DFT results

intermediate minimum on the potential energy surface for the gas-phase ligand exchange Zn(C2H5)2 + Al(CH3)3 → Zn(C2H5)(CH3) + Al(C2H5)(CH3)2, singlet, with both the old and the new bonds, off the path
functional: ωB97M-V//ωB97X-D3(BJ)
remark: not checked against measurements
enthalpy minus the summed enthalpies of the isolated reactants, all at 298 K: -49.3 kJ mol⁻¹

reactant complex of the gas-phase ligand exchange Ti(N(CH3)2)4 + AlCl3 → Ti(N(CH3)2)3Cl + Al(N(CH3)2)Cl2, singlet
functional: PW6B95-D3(BJ)//ωB97X-D3(BJ)
remark: not checked against measurements
enthalpy minus the summed enthalpies of the isolated reactants, all at 298 K: -192.6 kJ mol⁻¹

reactant complex of the gas-phase reaction Hf(CH3)2Cp2 + Si(OH)(OSiH3)3 → Hf(CH3)Cp2(OH) + Si(CH3)(OSiH3)3, singlet; second reactant: a molecular model of a lone silanol; surface modeled: silica
functional: ωB97M-V//ωB97X-D3(BJ)
remark: not checked against measurements
enthalpy minus the summed enthalpies of the isolated reactants, all at 298 K: -30.8 kJ mol⁻¹

reactant complex for gas-phase abstraction from MoOCl3 by SiH3 to give MoOCl2 and SiH3Cl, triplet
functional: PBE0-D3(BJ)//ωB97X-D3(BJ)
remark: not checked against measurements
enthalpy minus the summed enthalpies of the isolated reactants, all at 298 K: -15.3 kJ mol⁻¹

encounter complex in the gas-phase silyl-transfer reaction between TaF5 and SiH2Cl2 yielding Ta(SiHCl2)F4 and HF, singlet
functional: PBE0-D3(BJ)//ωB97X-D3(BJ)
remark: not checked against measurements
enthalpy minus the summed enthalpies of the isolated reactants, all at 298 K: -25.2 kJ mol⁻¹

reactant complex of the gas-phase protolysis Cu(Me-amd) + HCl → CuCl + HMe-amd, singlet; HMe-amd: N,N'-dimethylacetamidine, Me-amd: N,N'-dimethylacetamidinate
functional: PBE0-D3(BJ)//ωB97X-D3(BJ)
remark: not checked against measurements
enthalpy minus the summed enthalpies of the isolated reactants, all at 298 K: -60.4 kJ mol⁻¹

the reactant complex of the gas-phase reaction MoOF4 + Si(OCH3)(OSiH3)3 → MoO(CH3O)F3 + SiF(OSiH3)3, singlet; second reactant: a molecular model of a methoxy group; surface modeled: silica
functional: PBE0-D3(BJ)//ωB97X-D3(BJ)
remark: not checked against measurements
enthalpy minus the summed enthalpies of the isolated reactants, all at 298 K: -68.8 kJ mol⁻¹

reactant complex of the gas-phase oxidative addition Ru(tmm)(CO)2 + HI → RuH(tmm)I(CO)2, singlet; tmm: trimethylenemethane
functional: r²SCAN-D4//ωB97X-D3(BJ)
remark: not checked against measurements
enthalpy minus the summed enthalpies of the isolated reactants, all at 298 K: -75.3 kJ mol⁻¹

product complex of the gas-phase protolysis MoH2Cp2 + N2H4 → MoH2(NH2NH)Cp + CpH, singlet
functional: PBE0-D3(BJ)//ωB97X-D3(BJ)
remark: not checked against measurements
enthalpy minus the summed enthalpies of the isolated reactants, all at 298 K: 92.1 kJ mol⁻¹

the reactant complex of the gas-phase abstraction MoH2Cp2 + OH → MoHCp2 + H2O, doublet
functional: ωB97M-V//ωB97X-D3(BJ)
remark: not checked against measurements
enthalpy minus the summed enthalpies of the isolated reactants, all at 298 K: -123.1 kJ mol⁻¹

intermediate minimum on the potential energy surface for the gas-phase ligand exchange Rh(CH2CHCH2)(CO)2 + Si2H6 → RhH(CO)2 + CH2CHCH2SiH2SiH3, singlet, whose only reacting bonds are the old Rh-C and the new Rh-H
functional: r²SCAN-D4//ωB97X-D3(BJ)
remark: not checked against measurements
enthalpy minus the summed enthalpies of the isolated reactants, all at 298 K: -28.4 kJ mol⁻¹

pre-reactive complex for gas-phase ligand exchange between MoO2I2 and AlH3 to form MoH(O)2I and AlH2I, singlet
functional: PBE0-D3(BJ)//ωB97X-D3(BJ)
remark: not checked against measurements
enthalpy minus the summed enthalpies of the isolated reactants, all at 298 K: -89.4 kJ mol⁻¹